Computed values

TiBi4 (Ibam) by r2SCAN+D3(BJ) → volume 28.3 Å^3/atom
LaTaO4 (Pbca), under biaxial strain of +2.4% in the (001) plane, other dimensions fixed by DFT-HSE06 → computed lowest direct bandgap 4.507 eV, reciprocal of the direction-averaged inverse hole effective mass 1.035 mₑ, strain energy per atom 18.08 meV/atom, direction-averaged in-plane stress σip (positive for tension) 7.887 GPa